Simulation summary

We ran MACE-MPA-0 (machine-learned potential) on Ni₆FeOs (C2/m, no. 12) and found that its Voigt–Reuss–Hill shear modulus is 111.3 GPa and its Young's modulus E in the Hill approximation is 289.0 GPa.
When In3BP2As2 (Cm) is calculated with PET-MAD-S 1.6 (machine-learned potential), the Voigt–Reuss–Hill shear modulus is 27.80 GPa, the Young's modulus E in the Hill approximation is 73.61 GPa, the Hill-averaged Poisson ratio is 0.324, the empirical-model Hv is 4.198 GPa, the longitudinal sound velocity vl (polycrystalline) is 4.545 km/s and the transverse acoustic velocity vT in polycrystalline form is 2.320 km/s.
We ran MACE-MPA-0 (machine-learned potential) on YTiAl2O6 (R3) and found that its Voigt–Reuss–Hill shear modulus is 82.69 GPa, its Young's modulus E in the Hill approximation is 215.7 GPa, its c11 is 325.6 GPa, its c12 is 165.2 GPa, its c13 is 111.1 GPa and its c33 is 254.0 GPa.
We ran MACE-MPA-0 (machine-learned potential) on RuNiAg2 (R3m) and found that its Voigt–Reuss–Hill shear modulus is 47.64 GPa, its Young's modulus E in the Hill approximation is 127.6 GPa, its c11 is 240.2 GPa, its c12 is 112.2 GPa, its c13 is 73.09 GPa and its c33 is 203.0 GPa.
We ran PET-OMAD-S (machine-learned potential) on chalcopyrite zinc silicon arsenide (I4̄2d, no. 122) (on the lattice of ZnGeAs2) and found that its Voigt–Reuss–Hill shear modulus is 42.48 GPa, its Young's modulus E in the Hill approximation is 102.5 GPa, its c11 is 97.28 GPa, its c12 is 38.31 GPa, its c13 is 38.61 GPa and its c33 is 98.65 GPa.
We ran WC on PbLi₂O₂ (C2/c, no. 15) and found that its Voigt–Reuss–Hill shear modulus is 12.13 GPa, its Young's modulus E in the Hill approximation is 33.15 GPa, its Hill-averaged Poisson ratio is 0.366, its longitudinal sound velocity vl (polycrystalline) is 3.164 km/s and its transverse acoustic velocity vT in polycrystalline form is 1.453 km/s.
When In₂CuAsS₂ (I4̄m2, no. 119) is calculated with PBEsol (remark: doubtful), the Voigt–Reuss–Hill shear modulus is 24.91 GPa, the Young's modulus E in the Hill approximation is 66.49 GPa, the c11 is 113.9 GPa, the c12 is 34.89 GPa, the c13 is 55.85 GPa and the c33 is 83.54 GPa.
When CuCaO₂ (P4/mmm, no. 123) is calculated with PET-OMat-S (machine-learned potential), the Voigt–Reuss–Hill shear modulus is 63.57 GPa, the Young's modulus E in the Hill approximation is 163.0 GPa, the c11 is 284.0 GPa, the c12 is 154.1 GPa, the c13 is 34.24 GPa and the c33 is 182.0 GPa.